Calculated properties

Ga₇AlP₆Sb₂ in Pm, (001)-plane biaxial strain: -1% by GFN1-xTB (tight binding) => mean atomic volume 23.3 Å³ per atom
TaNbCN in P3m1, P = 5 GPa by PBEsol => calculated bandgap 0.00 eV
BiSbSTe₂, 2D sheet by HSE06@PBE => calculated bandgap 1.25 eV
RuNbO₄ in P2₁/c by SevenNet-0 (machine-learned potential) (remark: without LO-TO splitting) => highest-frequency Γ mode without LO–TO splitting 601 cm^-1
corundum vanadium(III) oxide in R3̄c, sheared by +3% between the [112̄0] and [11̄00] axes by PBEsol (remark: doubtful) => near-Fermi-level density of states (DOS, window half-width ≈ 0.2 eV) 0.316 states/eV per atom, electron spin polarization in an energy window around E_F 20.47 %
Cd2SSe in Cm, +4.5% shear strain between [100] and [010] by PBE => harmonic mean of the directional hole effective masses 0.248 m_e, strain energy E_s 2.501 meV per atom, shear stress σ_s 0.638 GPa
Pb₅SeTe₄ in R3̄m by HSE06 => calculated minimum direct band gap 1.003 eV
YNi₂Si₂ in I4/mmm, in the unit cell of YPd₂Si₂ by PET-MAD-S 1.6 (machine-learned potential) => lowest zone-center optical phonon frequency (negative if imaginary) 125.6 cm^-1
Zr₄CdAlC₂ in P6̄m2, (0001)-plane biaxial strain: -1.5% by PBE => lattice parameter a 3.271 Å, lattice parameter c 15.08 Å, density ρ 6.276 g/cm³, mean NN distance 2.489 Å, shortest Cd–neighbor distance in the first coordination shell 3.218 Å, distance from Cd to its farthest first-shell neighbor 3.271 Å
vanadium diselenide in Pa3̄, P = 3 GPa by PBEsol => lattice parameter a 6.064 Å, density ρ 6.223 g/cm³, mean NN distance 2.511 Å, mean distance between the vanadium site and the 6 closest atoms 2.525 Å
HfTiO4 in P21/m, +2.4% biaxial strain in the (010) plane, other dimensions held by PBE (remark: doubtful) => harmonic mean of the directional hole effective masses 1.927 m_e
V2PbGe in Pmmm by PBEsol => density ρ 9.566 g/cm³, mean NN distance 2.663 Å, lattice parameter a 3.442 Å, lattice parameter b 4.064 Å, lattice parameter c 4.737 Å, mean distance between the lead site and the 12 closest atoms 2.904 Å
La₂NiO₄ in Fmmm, sheared by +4.5% between the [001] and [110] axes by PBEsol => net spin moment 0.00 Bohr magnetons per atom
ZrGe₂Si₃N₈ in C2 by WC => calculated minimum direct band gap 1.776 eV
MoMnO₄ in Cmmm by rSCAN => net spin moment 0.67 Bohr magnetons per atom
HfRhGe in P6̄2m by SCAN => near-Fermi-level density of states (DOS, window half-width ≈ 0.2 eV) 0.574 states/eV per atom
La₂AgPbSi₂ in Imm2 by PBEsol => near-Fermi-level density of states (DOS, window half-width ≈ 0.2 eV) 0.514 states/eV per atom
Ga2AlAs3 in Cc by PBEsol => density ρ 4.755 g/cm³, mean NN distance 2.453 Å, lattice parameter a 6.942 Å, lattice parameter b 12.02 Å, lattice parameter c 6.943 Å, interaxial angle β in the conventional cell 109.5 °
SnGeHf₂O₆, 2D sheet, under an in-plane biaxial strain of +0.5% by PBEsol => harmonic mean of the directional hole effective masses 1.333 m_e, strain energy E_s 0.402 meV per atom, avg. in-plane σ_2D (tension > 0) 0.723 N/m
Te₂Ta₂S₉ in Fdd2 by PBEsol => harmonic mean of the directional hole effective masses 1.043 m_e
yttrium tantalate in I4̄m2, (001)-plane biaxial strain: +2.4% by r2SCAN => lattice parameter a 4.090 Å, lattice parameter c 10.79 Å, density ρ 6.141 g/cm³, mean NN distance 2.026 Å, shortest Y–neighbor distance in the first coordination shell 2.176 Å, distance from Y to its farthest first-shell neighbor 2.176 Å [observed: unstrained YTaO4 (phase not stated): density 7.5 g/cm³ (Nb-activated phosphor)]
Zn2PBr, sheet by PBEsol => lattice parameter a 3.953 Å, mean NN distance 2.353 Å, thickness excluding van der Waals radii 3.629 Å
Al₆N₅Sb in Cm by PBE => formation energy per atom -1.01 eV/atom
GeSi₇ in P4̄3m, -2.25% equibiaxial strain in (001), other strain components zero by LDA (remark: without LO-TO splitting) => highest-frequency Γ mode without LO–TO splitting 529 cm^-1
AlBP2 in P-4m2 by GW (G0W0 from PBEsol) => calculated minimum direct band gap 1.486 eV
MgHgS₂ in P4/mmm by PBE => lowest zone-center optical phonon frequency (negative if imaginary) 71.29 cm^-1
AgCuAu₂Sn₂ in Immm, (010)-plane biaxial strain: -2% by PET-OMAD-S (machine-learned potential) => mean atomic volume 18.4 Å³ per atom
LaIr3GeSi in P63/mmc by PBEsol => formation energy per atom -0.80 eV/atom
Ti3CoPd2Ge3 in Amm2 by AM05 => near-Fermi-level density of states (DOS, window half-width ≈ 0.2 eV) 0.755 states/eV per atom
Nb₃CrN₄ in Imm2, P = 3 GPa by PBEsol => mean atomic volume 9.9 Å³ per atom
half-Heusler HoAuSn by r2SCAN => net spin moment 1.23 Bohr magnetons per atom
TaNbC₂ in Pmm2 by PET-OMat-S (machine-learned potential) => lowest zone-center optical phonon frequency (negative if imaginary) 62.26 cm^-1